Computed values

- SnZnTe2, nanosheet, in-plane strain: +1.5%, biaxial: LAK (remark: doubtful) E_vac − E_VBM 6.0 eV
- BiSbSeTe2, sheet, -3% biaxial strain in its plane: GGA-PBEsol (remark: doubtful) E_vac − E_VBM 4.9 eV
- SnO2, sheet, +2% uniaxial strain in its plane, at right angles to a shortest lattice vector, other dimensions held: vdW-DF2 E_vac − E_VBM 8.5 eV
- gallium selenide, nanosheet, uniaxially strained in-plane by -1.5%, normal to a shortest lattice vector: PBE+D3 E_vac − E_VBM 5.8 eV
- molybdenum diselenide, nanosheet, in-plane strain: -1%, biaxial: GGA-PBEsol E_vac − E_VBM 5.3 eV
- Mo3Se2S4, nanosheet: r²SCAN E_vac − E_VBM 5.9 eV
- PbCl2, sheet: PBE0@PBE E_vac − E_VBM 8.3 eV
- SnGeS2, sheet, on the lattice of SnGeSe2: rev-vdW-DF2 E_vac − E_VBM 5.5 eV